When an O atom (of a hydroxyl; neighbours Zn at 1.94 Å (which has 4 O), In at 2.14 Å (6 O), Zn at 2.14 Å (5 O); H at 0.986 Å; 0.99 Å from the defect) at interstitial H (charge +1; as a hydroxyl; nearest metals In at 2.4 Å, Zn at 2.5 Å, Zn at 2.6 Å, In at 2.6 Å and Ga at 2.7 Å) in amorphous InGaZnO4 is calculated with r2SCAN ΔSCF (remark: a learned potential made the glass; without the cell's charged background, about 0.2 eV higher per unit of positive charge), the O 1s XPS binding energy shift vs. the mean over O atoms in the defect-free film is 1.64 eV.